## orthorhombic Bi3Sn2Au6Sb (Amm2), uniaxial strain ∥ [001]: -0.8%
DFT (r2SCAN) results
lattice constant a: 5.800 Å
lattice constant b: 5.794 Å
lattice constant c: 17.35 Å
density: 12.35 g/cm³
mean distance to the nearest neighbour: 2.841 Å
shortest distance from Bi to its first shell of neighbours: 2.864 Å

## Bi3SbSe2Te4 (Pm)
HSE06+D3 results
lattice constant a: 7.390 Å
lattice constant b: 4.261 Å
lattice constant c: 10.48 Å
density: 7.333 g/cm³
mean distance to the nearest neighbour: 2.993 Å
β of the conventional cell: 103.6 °

## orthorhombic Fe6Sm2Si3 (Amm2)
DFT (PBE) results
lattice constant a: 4.079 Å
lattice constant b: 12.01 Å
lattice constant c: 6.960 Å

## monoclinic ZnLaSi2 (P21/m), uniaxial strain ∥ [100]: +1.5%
DFT (r2SCAN) results
lattice constant a: 4.509 Å
lattice constant b: 4.265 Å
lattice constant c: 8.674 Å
density: 5.370 g/cm³
mean distance to the nearest neighbour: 2.620 Å
shortest distance from Zn to its first shell of neighbours: 2.415 Å

## monoclinic ZnInLaTeSe2 (Pm)
DFT (r2SCAN) results
lattice constant a: 9.335 Å
lattice constant b: 4.324 Å
lattice constant c: 9.896 Å
density: 5.165 g/cm³
mean distance to the nearest neighbour: 2.807 Å
β of the conventional cell: 103.3 °

## cubic Hf4BP3 (Pm-3m), 3 GPa
DFT (r2SCAN) results
lattice constant a: 5.101 Å
density: 10.23 g/cm³
mean distance to the nearest neighbour: 2.551 Å
shortest distance from P to its first shell of neighbours: 2.551 Å
longest distance from P to its first shell of neighbours: 2.551 Å
change in volume: -1.788 %

## trigonal W3NbSe7Te (P3m1)
r2SCAN+D3(BJ) results
lattice constant a: 3.356 Å
lattice constant c: 26.39 Å
density: 8.547 g/cm³
mean distance to the nearest neighbour: 2.562 Å
shortest distance from Nb to its first shell of neighbours: 2.557 Å
longest distance from Nb to its first shell of neighbours: 2.769 Å

## trigonal AlGaIn6N8 (P3m1), (0001) in-plane biaxial strain of +2.4%
DFT (r2SCAN) results
lattice constant a: 7.051 Å
lattice constant c: 5.482 Å
density: 6.316 g/cm³
mean distance to the nearest neighbour: 2.026 Å
shortest distance from N to its first shell of neighbours: 1.885 Å
longest distance from N to its first shell of neighbours: 2.210 Å

## orthorhombic Pd3S (Cmcm), (010) in-plane biaxial strain of -2%
DFT (r2SCAN) results
lattice constant a: 7.211 Å
lattice constant b: 5.460 Å
lattice constant c: 6.279 Å
density: 9.440 g/cm³
mean distance to the nearest neighbour: 2.326 Å
shortest distance from Pd to its first shell of neighbours: 2.306 Å
experiment: unstrained Pd3S (Ama2): density 9.57 g/cm³ (single crystal, calculated from measured cell, X-ray)

## tetragonal Al3IrFe2 (P4/mmm)
DFT (r2SCAN) results
lattice constant a: 2.916 Å
lattice constant c: 8.595 Å
density: 8.742 g/cm³
mean distance to the nearest neighbour: 2.493 Å

## orthorhombic Mo6Ta5Nb (Immm), 6 GPa
DFT (r2SCAN) results
lattice constant a: 4.511 Å
lattice constant b: 6.378 Å
lattice constant c: 13.54 Å
density: 13.41 g/cm³
mean distance to the nearest neighbour: 2.760 Å
shortest distance from Nb to its first shell of neighbours: 2.760 Å

## tetragonal In2Cu2NiAuZr2 (P-4m2)
DFT (r2SCAN) results
lattice constant a: 4.525 Å
lattice constant c: 6.591 Å
density: 9.779 g/cm³
mean distance to the nearest neighbour: 2.772 Å